{"formula": "3R-Nb2CS2", "xc": "r²SCAN+rVV10", "flat-surface absorptance averaged over the solar spectrum [%]": 60, "−Re(ε)/Im(ε) at a wavelength of 633 nm": 0.00, "R(633 nm) [%]": 44}
{"formula": "intermetallic MgPtSn", "sg": "P6_3mc, No. 186", "xc": "r²SCAN", "flat-surface absorptance averaged over the solar spectrum [%]": 33, "−Re(ε)/Im(ε) at a wavelength of 633 nm": 0.76, "R(633 nm) [%]": 56, "daylight transmittance at a film thickness of 10 nm [%]": 38, "reflectivity difference ΔR between polarisations at λ = 633 nm [points]": 23, "second-largest principal plasma energy ħω_p as a fraction of the largest": 0.91}
{"formula": "SrTaN2 (strontium tantalum nitride)", "sg": "R-3m, No. 166", "xc": "r²SCAN", "flat-surface absorptance averaged over the solar spectrum [%]": 53, "daylight transmittance at a film thickness of 200 nm [%]": 1, "second-largest principal plasma energy ħω_p as a fraction of the largest": 1}
{"formula": "intermetallic ZnAl", "sg": "R-3m, No. 166", "xc": "r²SCAN", "flat-surface absorptance averaged over the solar spectrum [%]": 13, "−Re(ε)/Im(ε) at a wavelength of 633 nm": 1.22, "R(633 nm) [%]": 84, "daylight transmittance at a film thickness of 10 nm [%]": 8, "reflectivity difference ΔR between polarisations at λ = 633 nm [points]": 4, "second-largest principal plasma energy ħω_p as a fraction of the largest": 0.92}
{"formula": "SrTiTa2S6", "sg": "P-31m", "xc": "r²SCAN", "flat-surface absorptance averaged over the solar spectrum [%]": 60, "−Re(ε)/Im(ε) at a wavelength of 633 nm": 0.00, "R(633 nm) [%]": 38, "daylight transmittance at a film thickness of 10 nm [%]": 73, "reflectivity difference ΔR between polarisations at λ = 633 nm [points]": 28, "average interband ε_2 from 800 to 2500 nm": 7.7}
{"formula": "intermetallic SrPtZn", "sg": "Pnma, No. 62", "xc": "r²SCAN+rVV10", "flat-surface absorptance averaged over the solar spectrum [%]": 44, "−Re(ε)/Im(ε) at a wavelength of 633 nm": 0.00, "R(633 nm) [%]": 51, "daylight transmittance at a film thickness of 10 nm [%]": 25, "reflectivity difference ΔR between polarisations at λ = 633 nm [points]": 7}
{"formula": "K3Li2Au", "sg": "P4/nmm", "xc": "r²SCAN", "flat-surface absorptance averaged over the solar spectrum [%]": 19, "−Re(ε)/Im(ε) at a wavelength of 555 nm": 3.77, "R(555 nm) [%]": 83, "daylight transmittance at a film thickness of 10 nm [%]": 82, "reflectivity difference ΔR between polarisations at λ = 555 nm [points]": 3}
{"formula": "ThHf2W2Al18", "sg": "Fd-3m", "xc": "r²SCAN", "flat-surface absorptance averaged over the solar spectrum [%]": 37, "−Re(ε)/Im(ε) at a wavelength of 555 nm": 0.00, "R(555 nm) [%]": 57, "daylight transmittance at a film thickness of 10 nm [%]": 16, "reflectivity difference ΔR between polarisations at λ = 555 nm [points]": 0, "second-largest principal plasma energy ħω_p as a fraction of the largest": 1}
{"formula": "B2 RhSi", "xc": "r²SCAN", "flat-surface absorptance averaged over the solar spectrum [%]": 38, "−Re(ε)/Im(ε) at a wavelength of 633 nm": 0.39, "R(633 nm) [%]": 52, "daylight transmittance at a film thickness of 10 nm [%]": 41, "reflectivity difference ΔR between polarisations at λ = 633 nm [points]": 0, "average interband ε_2 from 800 to 2500 nm": 14.1}
{"formula": "LuRu3C (lutetium ruthenium carbide)", "sg": "Pm-3m, No. 221", "xc": "r²SCAN", "flat-surface absorptance averaged over the solar spectrum [%]": 49, "−Re(ε)/Im(ε) at a wavelength of 450 nm": 0.00, "R(450 nm) [%]": 54, "reflectivity difference ΔR between polarisations at λ = 450 nm [points]": 0}
{"formula": "Lu3CuC4", "sg": "Immm", "xc": "r²SCAN", "flat-surface absorptance averaged over the solar spectrum [%]": 52, "−Re(ε)/Im(ε) at a wavelength of 633 nm": 0.00, "R(633 nm) [%]": 44, "T_vis (10 nm film) [%]": 42}
{"formula": "CaCo2B2 (calcium cobalt boride)", "sg": "Fddd, No. 70", "xc": "r²SCAN", "flat-surface absorptance averaged over the solar spectrum [%]": 47, "−Re(ε)/Im(ε) at a wavelength of 633 nm": 0.04, "R(633 nm) [%]": 55, "reflectivity difference ΔR between polarisations at λ = 633 nm [points]": 4, "second-largest principal plasma energy ħω_p as a fraction of the largest": 0.89}